{"compound": "Ca3Ir2B", "space_group": "C2/c", "system": "(100) surface, 9.0 Å film", "method": "r2SCAN+SOC", "density of electronic states g(E) within roughly 0.2 eV on either side of the Fermi level [states/eV per atom]": 0.542}
{"compound": "HgS", "space_group": "Pmn2₁, no. 31", "system": "(100) slab, 3.8 Å film", "method": "HSE06", "computed smallest direct gap [eV]": 1.800, "experiment": "bulk HgS (cinnabar (alpha), P3121): band gap = 2.1 eV (direct)"}
{"compound": "skutterudite RhP₃", "method": "rMS-RPBEl", "density of electronic states g(E) within roughly 0.4 eV on either side of the Fermi level [states/eV per atom]": 0.123}
{"compound": "EuFCl", "space_group": "P4/nmm", "system": "(100) surface, 4.0 Å film", "method": "r²SCAN", "maximum spin magnetic moment on a single atom [μB]": 6.823}
{"compound": "ZrSnTe4", "space_group": "P2/m", "system": "sheet, 1 layer", "method": "rVV10", "cleavage energy Ecl [J/m²]": 0.40}
{"compound": "LaCu₂Sb₂Se₂O₄", "space_group": "Fmmm, no. 69", "method": "rev-vdW-DF2", "remark": "doubtful: the average over energy may be far from the value at the Fermi level itself, and can even change the other way", "density of electronic states g(E) within roughly 0.4 eV on either side of the Fermi level [states/eV per atom]": 0.264}
{"compound": "Nb2WS4Se2", "space_group": "Cm", "system": "sheet, 2 layers", "method": "r2SCAN+D3(BJ)", "density of electronic states g(E) within roughly 0.2 eV on either side of the Fermi level [states/eV per atom]": 0.630}
{"compound": "TiNb₃Mo₄", "space_group": "Pmmm, no. 47", "method": "PBEsol", "bulk modulus [GPa]": 220}